Simulation summary

DFT-PBEsol run on Hg2SeTe [P3m1], +1.2% uniaxial strain along [11-20] finished: ⟨ε_⊥⟩ = -0.447 %
DFT-PBE run on NbGe2 [I4/mmm], relaxed from Immm finished: V/N = 16 A^3/atom
GW (G0W0 from PBE) run on ferroelectric orthorhombic HfO2, uniaxial [100] strain of +2% finished: computed band gap = 6.0 eV [observed: HfO2 (phase not stated): band gap = 5.6 eV (approximate, gate dielectric)]
DFT-PBEsol run on ordered In0.25Ga0.75Sb [Amm2] finished: mean NN distance = 2.670 Å, unit cell dimension a = 4.397 Å, b lattice parameter = 8.805 Å, c lattice constant = 12.44 Å, mean distance d_avg of the 4 nearest atoms from the Sb site = 2.695 Å